First-principles data

At the r2SCAN+SOC level, neutral interstitial C (C_{i}) in tetragonal HfTi2Ge2 (P4/mbm) (30-atom host supercell, chemical potentials taken from the elemental phases) shows an E_f of 0.03 eV.
According to r2SCAN+D4, a neutral Ga vacancy (V_{Ga}) (site 1 of 6) in trigonal InGa6AlN8 (P3m1) (48-atom host supercell, chemical potentials taken from the elemental phases) has an E_f of 7.77 eV.
At the r2SCAN+D3(BJ)-ATM level, a neutral S vacancy (next to 2 Cd and 4 Sn) in Cd4SnS5 (I4/mmm) (50-atom cell, from the pure elements) shows an E_f of 1.67 eV.
According to r2SCAN+D3(BJ), a neutral Bi vacancy (V_{Bi}) in trigonal YIrBi (P31m) (27-atom host supercell, chemical potentials taken from the elemental phases) has an E_f of 2.22 eV.
According to PBEsol, a neutral Nb-on-Zr antisite in ZrNbB2 (Amm2) (28-atom cell, from the pure elements) has an E_f of -0.16 eV.
According to PBEsol, a neutral Sc-on-Pd antisite defect (Sc_{Pd}) in rhombohedral Sc4PdNi2Ag (R-3m) (32-atom host supercell, chemical potentials taken from the elemental phases) has an E_f of 2.82 eV.
According to MACE-MPA-0 (machine-learned potential), a neutral B interstitial in HfTiN2 (R3m) (28-atom cell, from the pure elements) has an E_f of 1.22 eV.
According to LDA+SOC, a neutral Ga vacancy (V_{Ga}) (next to 8 Ga and 4 Mg) in tetragonal MgZnGa6 (P4/mmm) (32-atom host supercell, chemical potentials taken from the elemental phases) (remark: doubtful: it includes the strain energy of another functional's geometry) has an E_f of 0.26 eV.
According to r2SCAN+D3(BJ)-ATM, a neutral Sb interstitial in Hf2Zr3Sb3 (P63/mcm) (32-atom cell, from the pure elements) has an E_f of -1.35 eV.
At the r2SCAN level, a neutral Au-on-Sc antisite (8-fold site) in Sc3Pt2Au (P4/mmm) (24-atom cell, from the pure elements) shows an E_f of 1.41 eV.
According to PBEsol, a neutral Si vacancy (V_{Si}) (site 3 of 3) in tetragonal Ca2Ni3ZnSi4 (P-4m2) (30-atom host supercell, chemical potentials taken from the elemental phases) has an E_f of 2.07 eV.
At the r2SCAN level, a neutral Au-on-Sc antisite defect (Au_{Sc}) in rhombohedral MgScAu4Al2 (R-3m) (32-atom host supercell, chemical potentials taken from the elemental phases) shows an E_f of 2.35 eV.
According to PBEsol, a neutral Hf vacancy (V_{Hf}) (3-fold site) in rhombohedral Hf4C3S (R-3m) (32-atom host supercell, chemical potentials taken from the elemental phases) has an E_f of 3.46 eV.
At the PBEsol level, a neutral Ti-on-vanadium antisite defect (Ti_{V}) (next to 4 Ir and 4 V) in cubic TiV2Ir (F-43m) (32-atom host supercell, chemical potentials taken from the elemental phases) shows an E_f of -0.18 eV.
At the PBEsol level, a neutral Zr vacancy (V_{Zr}) (site 2 of 2) in trigonal Zr2TiMo3N6 (P312) (36-atom host supercell, chemical potentials taken from the elemental phases) shows an E_f of 3.31 eV.
At the r2SCAN+D4 level, a neutral Sb-on-In antisite defect (Sb_{In}) in orthorhombic In2Ga4AlSb7 (Imm2) (28-atom host supercell, chemical potentials taken from the elemental phases) (remark: doubtful: it includes the strain energy of another functional's geometry) shows an E_f of 1.75 eV.
At the PET-OMat-S (machine-learned potential) level, a neutral Co vacancy in Y2Co2Ga (P4/mbm) (30-atom cell, from the pure elements) (remark: doubtful: it relaxed to a cell whose proportions differ from the given one's by over 8%) shows an E_f of 0.21 eV.
At the TPSS level, a neutral Mg vacancy (V_{Mg}) in tetragonal KNaMg2Bi2 (P4mm) (24-atom host supercell, chemical potentials taken from the elemental phases) (remark: doubtful: it includes the strain energy of another functional's geometry) shows an E_f of 1.88 eV.
At the PET-OMAD-S (machine-learned potential) level, a neutral Sc vacancy in ScAu4Zn2Al (R-3m) (32-atom cell, from the pure elements) shows an E_f of 2.65 eV.
According to MS-B86bl, a neutral Ru vacancy (V_{Ru}) (site 4 of 4) in tetragonal Nb3Ru7Ir2 (P-4m2) (48-atom host supercell, chemical potentials taken from the elemental phases) (remark: doubtful: it includes the strain energy of another functional's geometry) has an E_f of 2.63 eV.
At the MACE-MPA-0 (machine-learned potential) level, a neutral Pd vacancy (V_{Pd}) in tetragonal Pd2OCl2 (I41/amd) (30-atom host supercell, chemical potentials taken from the elemental phases) shows an E_f of 1.16 eV.
According to r2SCAN, a neutral Co vacancy (V_{Co}) (14-fold site) in tetragonal Ru2Co3Al5 (P4/mmm) (40-atom host supercell, chemical potentials taken from the elemental phases) has an E_f of 1.39 eV.
According to MACE-MPA-0 (machine-learned potential), a neutral Zn vacancy (V_{Zn}) in tetragonal La2ZnO2 (I4/mmm) (25-atom host supercell, chemical potentials taken from the elemental phases) has an E_f of 0.33 eV.
At the r2SCAN+D3(BJ) level, a neutral Ga vacancy (V_{Ga}) (site 1 of 3) in trigonal In5Ga3Se5S3 (P3m1) (48-atom host supercell, chemical potentials taken from the elemental phases) shows an E_f of 2.54 eV.